Calculated properties

## trigonal Pd₂Te₂SeS (P3m1, no. 156), isolated sheet, 1-layer slab
DFT (r2SCAN) results
remark: doubtful
electron work function: 6.11 eV